Q: What does r2SCAN+rVV10 give for NaHg$_{2}$F$_{8}$ [C2/m, monoclinic]?
A: The field gradient Vzz (Hg) is 15.1 ×10²¹ V/m² and the field gradient's asymmetry (Hg) is 0.19.

Task: estimate the HSE06 + SOC result for Ge3Si13 [P1].
Answer: undoped Seebeck coefficient with scattering by density of states (900 K) 82 μV/K

Q: What does r²SCAN give for Ho$_{3}$Pt$_{2}$Ga$_{9}$ [Immm, orthorhombic]?
A: The field gradient Vzz (Pt) is -1.24 ×10²¹ V/m² and the field gradient's asymmetry (Pt) is 0.44.

Task: estimate the r²SCAN result for the 193Ir Mössbauer spectrum of IrAuZn2 [P4/mmm].
Answer: quadrupole splitting (Ir) 0.03 mm/s

Task: estimate the r2SCAN with HSE06 band edges result for molybdenum on the vanadium site (Mo$_\text{V}$) in IrV$_{3}$O$_{9}$ [C2/c, monoclinic] (crystallographic site 4e at (0, 0.47, 0.25), synthesis conditions most favoring the defect).
Answer: formation energy with Fermi level at valence band top (charge +1) 0.05 eV

Q: What does r²SCAN give for MnNi$_{2}$Ir [I$\bar{4}$m2, tetragonal]?
A: The field gradient Vzz (Ir) is 0.51 ×10²¹ V/m² and the field gradient's asymmetry (Ir) is 0.00.

Task: estimate the r2SCAN + SOC result for CoNi14Cu [Amm2].
Answer: magnetic anisotropy constant 0.025 MJ/m³ and magnetic anisotropy energy 0.0018 meV per magnetic atom

Q: What does r²SCAN give for LuP3O9 [Cc]?
A: The rms displacement at 298 K (O, a) is 0.119 Å, the rms displacement at 298 K (O, b) is 0.123 Å and the rms displacement at 298 K (O, c) is 0.122 Å.

Q: What does r2SCAN+rVV10 give for RbNa2Hg2Br7 [Imm2]?
A: The field gradient Vzz (Hg) is 10.9 ×10²¹ V/m², the field gradient's asymmetry (Hg) is 0.96, the quadrupole coupling size (Hg) is 102 MHz and the highest NQR line (Hg) is 58.2 MHz.

Q: What does r²SCAN give for the 193Ir Mössbauer spectrum of NiIrSn2 [Pnnm]?
A: The quadrupole splitting (Ir) is -3.81 mm/s, the field gradient Vzz (Ir) is -23.2 ×10²¹ V/m² and the field gradient's asymmetry (Ir) is 0.62.

Q: What does r²SCAN give for ZnTiNb2O8 [P2]?
A: The rms displacement at 298 K (Nb, a) is 0.064 Å, the rms displacement at 298 K (Nb, b) is 0.065 Å, the rms displacement at 298 K (Nb, c) is 0.068 Å, the rms displacement at 298 K (O, a) is 0.079 Å, the rms displacement at 298 K (O, b) is 0.080 Å and the rms displacement at 298 K (O, c) is 0.077 Å.

Task: estimate the r2SCAN + SOC result for Mo2FeGaN [P4/mmm].
Answer: magnetic anisotropy constant -0.099 MJ/m³ and magnetic anisotropy energy -0.039 meV per magnetic atom

Task: estimate the r²SCAN result for Ir$_{2}$TaSi [Cmcm, orthorhombic].
Answer: field gradient Vzz (Ir) 9.85 ×10²¹ V/m², field gradient's asymmetry (Ir) 0.28, quadrupole coupling size (Ir) 194 MHz, highest NQR line (Ir) 98.4 MHz, field gradient Vzz (Ta) -2.25 ×10²¹ V/m² and field gradient's asymmetry (Ta) 0.77

Q: What does r2SCAN+rVV10 give for F-43m CuCl(110) on P-4m2 Si3Ge(112) [diamond structure (110)]?
A: The interface dipole is -0.47 eV.

Q: What does r²SCAN give for Ce$_{2}$CoGa$_{9}$Ge$_{2}$ [P4/nmm, tetragonal]?
A: The energy above hull is 40 meV/atom.

Q: What does r2SCAN + SOC give for BaSrCu$_{2}$S$_{2}$F$_{2}$ [P4mm, tetragonal]?
A: The undoped Seebeck coefficient (a, 900 K) is -612 μV/K and the undoped Seebeck coefficient (c, 900 K) is -1250 μV/K.

Task: estimate the r²SCAN result for glassy Fe-B-Co (27 at.% B and 21 at.% Co, balance Fe) (remark: a learned potential made the glass; the density missed its lab check).
Answer: Young's modulus 169.147 GPa, mean coordination by solid-angle shells 11.975 and mean bond length by solid-angle shells 2.413 Å

Task: estimate the r2SCAN+U result for Co$_{3}$Cr$_{3}$Te$_{2}$O$_{16}$ [Cm, monoclinic].
Answer: net moment 0.29 μB per atom

Task: estimate the r²SCAN result for Ca$_{2}$LaRu [Pnma, orthorhombic].
Answer: field gradient Vzz (Ru) 7.49 ×10²¹ V/m², field gradient's asymmetry (Ru) 0.81, quadrupole coupling size (Ru) 83.4 MHz and highest NQR line (Ru) 22.8 MHz

Q: What does r²SCAN give for Pd4Pt4Ga [I4/mmm]?
A: The field gradient's asymmetry (Pd) is 0.81, the field gradient Vzz (Pt) is -1.07 ×10²¹ V/m² and the field gradient's asymmetry (Pt) is 0.99.

Task: estimate the r2SCAN + SOC result for V$_{3}$Mn$_{2}$Al$_{3}$ [Immm, orthorhombic].
Answer: orbital moments (spins along b, Mn) 0.010 μB and orbital moments (spins along a, Mn) 0.012 μB

Task: estimate the r2SCAN+rVV10 result for Ag2HgSnSe2S2 [Fmm2].
Answer: field gradient's asymmetry (Sn) 0.73

Q: What does r2SCAN+rVV10 with HSE06 band edges give for sulfur on the oxygen site (S$_\text{O}$) in α-vanadia (crystallographic site 4e at (0.25, 0.1, 0.49), synthesis conditions most favoring the defect) (remark: further charges may be stable)?
A: The formation energy with Fermi level at valence band top (charge +2) is -0.18 eV.

Task: estimate the HSE06 result for the Gd 3d5/2 core level of hexagonal Gd2O3 [P-3m1].
Answer: binding energy from the valence band top 1179.61 eV